wurtzite AlN (P63mc), C on N's site next to a vacancy of N, charge +1, spin 1/2, about Cs symmetry, nucleus: Al with 4 N at 1.89 Å, 3.13 Å from the atom with the most spin by r2SCAN on HSE06 geometries (remark: the isotropic part lacks core polarization) -> ²⁷Al isotropic hyperfine coupling constant 9.19 MHz, ²⁷Al anisotropic hyperfine constant b (A∥ = a + 2b) 0.28 MHz
sapphire (alumina), Ge–H defect pair (Ge_Al–H_i), charge -1, spin 1/2, about C3 symmetry, nucleus: Al with 6 O at 1.80 to 1.99 Å, 3.83 Å from the atom with the most spin, mean of 3 alike by r2SCAN on HSE06 geometries (remark: the isotropic part lacks core polarization) -> ²⁷Al isotropic hyperfine coupling constant 3.95 MHz, ²⁷Al anisotropic hyperfine constant b (A∥ = a + 2b) 0.56 MHz